DFT results

| formula | symmetry | case | theory | remark | result |
|---|---|---|---|---|---|
| monoclinic SrGaSbO<sub>5</sub> | C2/c, No. 15 | - | r²SCAN | - | ΔH<sub>f</sub> -2.26 eV atom⁻¹ |
| rhombohedral lead bismuth selenide PbBi<sub>2</sub>Se<sub>4</sub> | R-3m, No. 166 | - | r2SCAN+rVV10 | - | calculated density 7.70 g/cm^3; energy relative to the most stable decomposition products 1 meV/atom; atomization energy per atom 3.22 eV atom⁻¹ |
| trigonal SnGe<sub>2</sub>As<sub>3</sub> | P-3m1, No. 164 | - | optB86b-vdW | - | calculated density 6.42 g/cm^3; energy relative to the most stable decomposition products 84 meV/atom; total DOS at the Fermi energy 0.33 per eV per atom |
| perovskite HoGaO<sub>3</sub>(1 0 0) | - | - | r²SCAN | 4f levels left out | E<sub>vac</sub> − E<sub>VBM</sub> 6.49 eV |
| monoclinic potassium gadolinium fluoride K<sub>3</sub>GdF<sub>6</sub> | P2<sub>1</sub>/c, No. 14 | - | r²SCAN | - | ΔH<sub>f</sub> -3.54 eV atom⁻¹ |
| rhombohedral Sr<sub>6</sub>CaSn(BO<sub>3</sub>)<sub>6</sub> | R-3, No. 148 | - | DD-r2SCANH with spin-orbit coupling | - | calculated bandgap energy 7.81 eV |
| hexagonal thallium copper telluride TlCuTe(0001) | P-6m2, No. 187 | - | r2SCAN+rVV10 | - | surface energy σ 0.34 J/m^2 |
| YNaP2O7 | P21 | - | an estimate of Ce³⁺'s light (r2SCAN+U ΔSCF and a learned potential's force constants, scaled to measurement) | - | estimated E<sub>em</sub> (Ce³⁺, 5d→4f) 3.85 eV |
| Sc4Pt3Ga | R-3m | face: (1 1 0) | r²SCAN | - | γ_(110) for the most stable termination 1.23 J/m^2; work function Φ of the (110) surface (lowest-energy termination) 3.75 eV |
| Cu23Sn6 | Fm-3m | (111) surface | r²SCAN | - | surface energy σ 1.10 J/m^2 |
| tetragonal ThGeSe | I4/mmm, No. 139 | - | r²SCAN | - | total magnetic moment per atom 0.00 μB/atom |
| cubic magnesium tin selenide Mg<sub>26</sub>SnSe<sub>27</sub> | Fm-3m, No. 225 | - | B3LYP | - | calculated density 4.14 g/cm^3; energy relative to the most stable decomposition products 135 meV/atom |
| hexagonal Zr<sub>5</sub>Ga<sub>3</sub> intermetallic | P6<sub>3</sub>/mcm, No. 193 | - | r2SCAN+rVV10 | - | bulk modulus 115 GPa |
| triclinic Ag<sub>16</sub>ScAl<sub>15</sub>Se<sub>8</sub>S<sub>24</sub> | P1, No. 1 | - | r2SCANh | - | mean atomic volume 22.2 Å3/atom |
| monoclinic Sb<sub>3</sub>Se<sub>4</sub> | C2/m, No. 12 | - | r2SCAN+D4 | - | modulus of rigidity 13 GPa; Young modulus 33 GPa |
| orthorhombic Mg<sub>2</sub>InSbN<sub>4</sub> | Pmn2<sub>1</sub>, No. 31 | - | QSGW with the vertex | - | bandgap E<sub>g</sub> (QSGW + vertex) 2.88 eV; lowest direct QP bandgap (QSGW incl. vertex correction) 2.88 eV |
| Zr4O5N2 | I4cm | - | r2SCAN+rVV10 | - | bulk modulus 233 GPa |
| orthorhombic V<sub>3</sub>W intermetallic | Cmmm, No. 65 | - | r²SCAN | - | modulus of rigidity 58 GPa; Young modulus 159 GPa |
| orthorhombic ordered Mg<sub>2.5</sub>Zn<sub>0.5</sub>N<sub>2</sub> | Pmmn, No. 59 | chlorine interstitial | the study of a defect in DD-RSH-CAM (with r2SCAN's lattice and size correction) | - | donor level below the CBM (DD-RSH-CAM) 0.47 eV; defect acceptor ionization energy E<sub>A</sub> − E<sub>V</sub> from DD-RSH-CAM 2.42 eV; depth of the deepest CTL from the closest band edge (DD-RSH-CAM functional) 0.47 eV |
| tetragonal Sc<sub>3</sub>Mg<sub>3</sub>Pt<sub>2</sub> intermetallic | P4/mmm, No. 123 | - | r²SCAN | - | modulus of rigidity 41 GPa; Young modulus 102 GPa |
| tetragonal iron cobalt silicide Fe<sub>6</sub>CoSi | P4/mmm, No. 123 | - | r2SCAN+rVV10 | - | maximum atomic magnetic moment μ<sub>max</sub> 2.65 Bohr magnetons; net magnetization 2.18 T; abs(P(E<sub>F</sub>)) 34 %; magnetic energy difference ΔE = E<sub>other</sub> − E<sub>FM</sub> (lowest-energy other order) 69 meV per magnetic atom |
| hexagonal ErPdSn intermetallic | P-62m, No. 189 | (30-32) surface | r²SCAN | - | work function Φ 3.87 eV |
| monoclinic Sr<sub>6</sub>Si<sub>2</sub>O | P2<sub>1</sub>/c, No. 14 | hydrogen interstitial | the study of a defect in DD-RSH-CAM (with r2SCAN's lattice and size correction) | - | donor level below the CBM (DD-RSH-CAM) 0.10 eV; defect acceptor ionization energy E<sub>A</sub> − E<sub>V</sub> from DD-RSH-CAM 0.40 eV; depth of the deepest CTL from the closest band edge (DD-RSH-CAM functional) 0.10 eV; formation energy of interstitial H⁺ with the Fermi level at the valence band maximum (DD-RSH-CAM, H<sub>2</sub> gas reference) -0.38 eV |
| Fe3Ni4Ga | I4/mmm | - | r²SCAN | - | calculated density 8.58 g/cm^3; energy relative to the most stable decomposition products 24 meV/atom; atomization energy per atom 4.59 eV atom⁻¹; total DOS at the Fermi energy 0.50 per eV per atom |